Computed values

When TiCuGe (Pnma) (r2SCAN structure, axes b < a < c) is calculated with DFT-PBEsol, the (ρ₀λ)_a, constant mean free path is 13.0 ×10⁻¹⁶ Ω m², the ρλ along the b axis at constant λ is 27.6 ×10⁻¹⁶ Ω m², the c-axis ρ₀λ figure of merit in the constant-mean-free-path approximation is 24.3 ×10⁻¹⁶ Ω m² and the ρ·λ (constant-MFP model, with ρ taken as 3/Tr σ) is 19.4 ×10⁻¹⁶ Ω m².
We ran hybrid DFT (HSE06) on V2CAs MAX phase (cell and coordinates from the r²SCAN meta-GGA) and found that its (ρ₀λ)_a, constant mean free path is 15.2 ×10⁻¹⁶ Ω m², its c-axis ρ₀λ figure of merit in the constant-mean-free-path approximation is 9.30 ×10⁻¹⁶ Ω m² and its ρ·λ (constant-MFP model, with ρ taken as 3/Tr σ) is 12.5 ×10⁻¹⁶ Ω m².
When Hf5NiSn3 (P6_3/mcm) (cell and coordinates from the r²SCAN meta-GGA) is calculated with DFT-PBEsol, the (ρ₀λ)_a, constant mean free path is 28.1 ×10⁻¹⁶ Ω m², the c-axis ρ₀λ figure of merit in the constant-mean-free-path approximation is 9.29 ×10⁻¹⁶ Ω m² and the ρ·λ (constant-MFP model, with ρ taken as 3/Tr σ) is 16.8 ×10⁻¹⁶ Ω m².
We ran hybrid DFT (HSE06) on Sc2Pt3Si2 (Pbam) (r2SCAN-relaxed structure, c < a < b) and found that its (ρ₀λ)_a, constant mean free path is 147 ×10⁻¹⁶ Ω m², its ρλ along the b axis at constant λ is 71.6 ×10⁻¹⁶ Ω m², its c-axis ρ₀λ figure of merit in the constant-mean-free-path approximation is 48.2 ×10⁻¹⁶ Ω m² and its ρ·λ (constant-MFP model, with ρ taken as 3/Tr σ) is 72.2 ×10⁻¹⁶ Ω m².
When epsilon1-Cu3Ge (r2SCAN-relaxed structure, a < c < b) is calculated with DFT-PBEsol, the (ρ₀λ)_a, constant mean free path is 8.55 ×10⁻¹⁶ Ω m², the ρλ along the b axis at constant λ is 9.19 ×10⁻¹⁶ Ω m², the c-axis ρ₀λ figure of merit in the constant-mean-free-path approximation is 11.5 ×10⁻¹⁶ Ω m² and the ρ·λ (constant-MFP model, with ρ taken as 3/Tr σ) is 9.59 ×10⁻¹⁶ Ω m².
We ran hybrid DFT (HSE06) on NiCuSb2 (P-3m1) (remark: not checked against measurements) and found that its (ρ₀λ)_a, constant mean free path is 10.4 ×10⁻¹⁶ Ω m², its c-axis ρ₀λ figure of merit in the constant-mean-free-path approximation is 16.7 ×10⁻¹⁶ Ω m² and its direction-averaged ρ₀λ product (constant mean free path approximation) is 11.9 ×10⁻¹⁶ Ω m².
When Pd13Tl9 (P-3m1) (cell and coordinates from the r²SCAN meta-GGA) is calculated with LAK, the (ρ₀λ)_a, constant mean free path is 27.1 ×10⁻¹⁶ Ω m², the c-axis ρ₀λ figure of merit in the constant-mean-free-path approximation is 25.4 ×10⁻¹⁶ Ω m² and the ρ·λ (constant-MFP model, with ρ taken as 3/Tr σ) is 26.5 ×10⁻¹⁶ Ω m².
We ran hybrid DFT (HSE06) on cubic TaC (cell and coordinates from the r²SCAN meta-GGA) and found that its resistivity–mean free path product, constant-λ approximation is 7.00 ×10⁻¹⁶ Ω m².
We ran LAK on HfCo6Ge6 (P6/mmm) (cell and coordinates from the r²SCAN meta-GGA) and found that its (ρ₀λ)_a, constant mean free path is 30.9 ×10⁻¹⁶ Ω m², its c-axis ρ₀λ figure of merit in the constant-mean-free-path approximation is 8.00 ×10⁻¹⁶ Ω m² and its ρ·λ (constant-MFP model, with ρ taken as 3/Tr σ) is 15.8 ×10⁻¹⁶ Ω m².
When V3Zn2N (P4_132) (cell and coordinates from the r²SCAN meta-GGA) is calculated with DFT (r2SCAN), the resistivity–mean free path product, constant-λ approximation is 44.7 ×10⁻¹⁶ Ω m².
We ran LAK on CsCl-type CaCd (cell and coordinates from the r²SCAN meta-GGA) and found that its resistivity–mean free path product, constant-λ approximation is 10.5 ×10⁻¹⁶ Ω m².
When Ag2ScAl (Fm-3m) is calculated with LAK (remark: not checked against measurements), the resistivity–mean free path product, constant-λ approximation is 15.2 ×10⁻¹⁶ Ω m².
We ran DFT (r2SCAN) on Zr5SiSb3 (P6_3/mcm) (cell and coordinates from the r²SCAN meta-GGA) and found that its (ρ₀λ)_a, constant mean free path is 35.7 ×10⁻¹⁶ Ω m², its c-axis ρ₀λ figure of merit in the constant-mean-free-path approximation is 20.5 ×10⁻¹⁶ Ω m² and its ρ·λ (constant-MFP model, with ρ taken as 3/Tr σ) is 28.6 ×10⁻¹⁶ Ω m².
We ran r2SCAN + SOC on CaIrIn4 (Pmma) (structure optimized with r2SCAN, axes chosen so that a > c > b) and found that its (ρ₀λ)_a, constant mean free path is 47.5 ×10⁻¹⁶ Ω m², its ρλ along the b axis at constant λ is 20.8 ×10⁻¹⁶ Ω m², its c-axis ρ₀λ figure of merit in the constant-mean-free-path approximation is 38.9 ×10⁻¹⁶ Ω m² and its ρ·λ (constant-MFP model, with ρ taken as 3/Tr σ) is 31.7 ×10⁻¹⁶ Ω m².
When ZrIrSn (P-62c) (cell and coordinates from the r²SCAN meta-GGA) is calculated with hybrid DFT (HSE06), the (ρ₀λ)_a, constant mean free path is 78.9 ×10⁻¹⁶ Ω m², the c-axis ρ₀λ figure of merit in the constant-mean-free-path approximation is 20.1 ×10⁻¹⁶ Ω m² and the ρ·λ (constant-MFP model, with ρ taken as 3/Tr σ) is 40.0 ×10⁻¹⁶ Ω m².
When Hf2In5 (P4/mbm) (cell and coordinates from the r²SCAN meta-GGA) is calculated with LAK, the (ρ₀λ)_a, constant mean free path is 45.8 ×10⁻¹⁶ Ω m², the c-axis ρ₀λ figure of merit in the constant-mean-free-path approximation is 10.6 ×10⁻¹⁶ Ω m² and the ρ·λ (constant-MFP model, with ρ taken as 3/Tr σ) is 21.7 ×10⁻¹⁶ Ω m².